First-principles data

crystal; system; functional; remark; result
reactant complex (RC) for RuF5 + CH3CH(CH3)OH → Ru(CH3CH(CH3)O)F4 + HF (protolysis, gas phase); 2S + 1 = 4; ωB97X-D3(BJ); -; "Ru-F distance (bond that the reaction breaks) 1.85 Å; Ru-F Mayer bond order (bond that the reaction breaks) 0.83; H-O distance (bond that the reaction breaks) 0.97 Å; H-O Mayer bond order (bond that the reaction breaks) 0.92; Ru-O distance (bond that the reaction forms) 2.07 Å; Ru-O Mayer bond order (bond that the reaction forms) 0.48"
gas-phase formation of Ru(OH)2F3 and HF from Ru(OH)F4 and H2O by protonolysis; -; ωB97X-D3(BJ); -; "Ru-F distance (reacting bond in the first reactant) 1.84 Å; Ru-F Mayer bond order (reacting bond in the first reactant) 0.88; Hirshfeld charge on the Ru in the first reactant 0.99 e; H-O distance (reacting bond in the second reactant) 0.96 Å; H-O Mayer bond order (reacting bond in the second reactant) 1.00"
post-reactive complex for RuH(O)F3 + SiH4 → RuH2(O)F2 + SiH3F (ligand exchange, gas phase); multiplicity = 1; ωB97X-D3(BJ); -; "Ru-F distance (bond that the reaction breaks) 2.94 Å; Ru-F Mayer bond order (bond that the reaction breaks) 0.05; Si-H distance (bond that the reaction breaks) 3.72 Å; Si-H Mayer bond order (bond that the reaction breaks) 0.00; Ru-H distance (bond that the reaction forms) 1.57 Å; Ru-H Mayer bond order (bond that the reaction forms) 0.88"
ligand-exchange pathway from RuOF4 + TiCl4 to RuOClF3 + TiCl3F in the gas phase; -; ωB97X-D3(BJ); -; "Ru-F distance (reacting bond in the first reactant) 1.83 Å; Ru-F Mayer bond order (reacting bond in the first reactant) 0.83; Hirshfeld charge on the Ru in the first reactant 1.00 e; Ti-Cl distance (reacting bond in the second reactant) 2.16 Å; Ti-Cl Mayer bond order (reacting bond in the second reactant) 1.20; Hirshfeld charge on the Ti in the second reactant 0.42 e"
activated complex in the gas-phase protolytic reaction between RuO(OH)2F2 and H2O that yields RuO(OH)3F and HF; on the S = 0 spin surface; ωB97X-D3(BJ); -; "Ru-F distance (breaking bond) 2.17 Å; Ru-F Mayer bond order (breaking bond) 0.45; H-O distance (breaking bond) 1.15 Å; H-O Mayer bond order (breaking bond) 0.56; Ru-O distance (forming bond) 2.05 Å; Ru-O Mayer bond order (forming bond) 0.64"
ligand-exchange pathway from RuH(O)F3 + SiH4 to RuH2(O)F2 + SiH3F in the gas phase; -; ωB97X-D3(BJ); a species has a lower, rearranged form; "Ru-F distance (reacting bond in the first reactant) 1.85 Å; Ru-F Mayer bond order (reacting bond in the first reactant) 0.79; Hirshfeld charge on the Ru in the first reactant 0.88 e"